Computed values

| Compound | Case | Method | Remark | Result |
|---|---|---|---|---|
| gaseous GeCl2(NMe2) | name: dichloro(dimethylamido)germanium | binary-encounter-Bethe (BEB) theory on Hartree-Fock orbitals with an ωB97M-V threshold | not checked against measurements; its ionization threshold is unsure | electron-impact TICS at 70 eV 16.5 Å²; electron-impact TICS at 100 eV 16.0 Å²; electron-impact TICS at 200 eV 12.5 Å²; electron-impact TICS at 500 eV 7.21 Å²; electron-impact TICS at 1000 eV 4.34 Å² |
| amorphous SiO2 film surface with an areal OH density of 4.1/nm² | tris(tert-butoxy)(hydroxy)silane adsorbed, 1.45 nm² periodic slab, gas held at 10 Pa | transition-state theory on optB88-vdW//r²SCAN+rVV10 | not checked against measurements; one patch of a glass that a learned potential made; the slab has a lower form | log10 θeq of the intact molecule at 250 °C, neglecting reactions 0.0 |
| an O vacancy in amorphous In-Ga-Zn oxide (In:Ga:Zn = 2:1:2) | - | r2SCAN | a learned potential made the glass; not checked against measurements; the RPA puts such levels lower in energy; leaves out sites that trap nothing; some of its traps are shallow in r2SCAN, and may ionise in a larger cell | standard deviation among sites of the thermodynamic charge transition level (+2/0) 0.39 eV; standard deviation among sites of the charge-state transition level (+2/0), after any energetically downhill hop in either charge state 0.38 eV; site-to-site spread (SD) of the +2/0 CTL, both charge states held at one site 0.28 eV |
| amorphous In-Ga-Zn oxide (In:Ga:Zn = 2:1:1) | O atom (bonded to 3 In; 3.94 Å from the defect) at interstitial H (charge -1; as H on metal; nearest metals In at 1.7 Å, Zn at 2.3 Å, Ga at 3.0 Å, In at 3.4 Å and In at 3.4 Å) | r2SCAN | not checked against measurements; a learned potential made the glass; usually not the lowest form at this charge; without the cell's charged background, about 0.2 eV higher per unit of positive charge; with the core hole its sign may differ | initial-state contribution to the O 1s binding energy shift from the average over O atoms in the defect-free film -0.76 eV; O 1s BE shift (initial state only, same atom, defective minus pristine) -0.10 eV |